Simulation summary

Task: estimate the WC result for γ′-Co3Nb (under uniaxial strain of +1.6% in the [001] direction, other dimensions fixed).
Answer: density of states within about 0.2 eV of the Fermi level 1.016 states/eV per atom and mean Fermi velocity 2.550 10⁵ m/s